compound  space group  method  remark  energy of formation [eV per atom]
MgTi<sub>5</sub>  P-6m2, #187  rVV10  doubtful: it includes the strain energy of another functional's geometry  0.06